When a polar o-phase (Pca21) Hf0.5Zr0.5O2 (101) film with 8 layers of metal ions and vacuum on both sides (1 H2O adsorbed per side and 1 H⁺ moved to the negative side from the positive side for every 37 Å², alternately stacked Hf and Zr planes, polar direction parallel to c) is calculated with PBEsol on r2SCAN+rVV10 geometries (remark: not checked against measurements; sensitive to the arrangement of H), the vacuum level difference between the polar faces (positive minus negative) is -0.26 eV.

When a polar o-phase (Pca21) ZrO2 (111) film with 5 layers of metal ions and vacuum on both sides (c as the polar axis, uptake of 1 H2O per surface plus transfer of 1 H⁺ from the positive to the negative surface, cell area 46 Å²) is calculated with r2SCAN on r2SCAN+rVV10 geometries (remark: not checked against measurements; sensitive to the arrangement of H), the vacuum level difference between the polar faces (positive minus negative) is 0.01 eV.